{"formula": "Mn2CoNi", "sg": "I-4m2", "xc": "PBEsol", "remark": "doubtful", "DOS within ~0.2 eV of E_F [states/eV per atom]": 0.963, "average Fermi velocity [10⁵ m/s]": 2.135, "spin polarization P close to the Fermi level [%]": -20.46, "G_VRH [GPa]": 127.1, "Young's modulus (Voigt–Reuss–Hill average) [GPa]": 312.8, "C11 [GPa]": 309.4}
{"formula": "Nb3Se2", "sg": "#139", "xc": "LDA", "DOS within ~0.2 eV of E_F [states/eV per atom]": 0.417, "G_VRH [GPa]": 48.13, "Young's modulus (Voigt–Reuss–Hill average) [GPa]": 120.1, "C11 [GPa]": 300.5, "C12 [GPa]": 100.6, "C13 [GPa]": 20.52}
{"formula": "La2Pd2Ge", "sg": "P4/mbm", "case": "(100) surface, 11.3 Å film", "xc": "PBEsol", "remark": "doubtful", "DOS within ~0.2 eV of E_F [states/eV per atom]": 0.545}
{"formula": "HfZrSe2Te2", "sg": "#6", "case": "sheet, 2L", "xc": "LDA", "DOS within ~0.2 eV of E_F [states/eV per atom]": 0.167}
{"formula": "PdAg5", "sg": "#65", "case": "(100) face, 6.1-Å-thick slab", "xc": "HSE06", "DOS within ~0.2 eV of E_F [states/eV per atom]": 0.259}
{"formula": "Sc4GeS3", "case": "(100) film, thickness ~8 Å, In replacing the outermost Sc atoms", "xc": "LDA", "DOS within ~0.2 eV of E_F [states/eV per atom]": 0.299}
{"formula": "Co2ZnAl3", "sg": "#123", "case": "(110) face, 6.1-Å-thick slab", "xc": "r2SCAN+rVV10", "DOS within ~0.2 eV of E_F [states/eV per atom]": 0.329, "maximum local spin moment [Bohr magnetons]": 1.276}
{"formula": "Al", "sg": "P4132", "case": "(001) surface, 5.2 Å film", "xc": "r2SCAN", "DOS within ~0.2 eV of E_F [states/eV per atom]": 0.370}